Sn2Ca6NCl (Fm-3m) by r²SCAN => total magnetic moment per atom 0.00 μB per atom
LiNaTe (Pnma) by r²SCAN+rVV10 => total magnetic moment per atom 0.00 μB per atom